Calculated properties

Within HISS, missing O atom with N added, near the boundary of amorphous SiO₂ on amorphous InGaZnO₄ (3.3 Å into the amorphous InGaZnO4 from interface 1) (remark: one site in one model; a metastable level in HSE06; the glass itself may hold the carrier; includes a wider rearrangement of the stack; an unsure charge correction; its depth differs with its charge; the same calculation in HSE06 missed its lab check) is found to have a defect level (+3/+2) above EV of a-InGaZnO₄ of 3.05 eV. hydrogen interstitial close to the amorphous HfO₂/amorphous InGaZnO₄ interface (1.9 Å into the amorphous InGaZnO4 from interface 1, bonded to 1 O at charge +1, bonded to 1 O at charge -1) was studied in TASK (remark: one site in one model; one charge is only metastable; the glass itself may hold the carrier; the H stays a proton, with its electrons on the stack's own atoms; a charge may be bound only by the small cell; its depth differs with its charge; the same calculation in HSE06 missed its lab check), where its defect level (+1/0) above EV of a-InGaZnO₄ equals 3.02 eV. Within r2SCAN, an O vacancy near the interface of amorphous Al2O3 on amorphous InGaZnO4 (3.1 Å into the amorphous Al2O3 from interface 2, at a site bonded to 3 Al) (remark: one site in one model; one charge is only metastable; not converged with the cell's size; a lower structure may be missing; the same calculation in HSE06 missed its lab check) is found to have a defect level (+2/+1) above EV of a-InGaZnO₄ of 3.25 eV and a defect level (+2/0) above EV of a-InGaZnO₄ of 2.98 eV.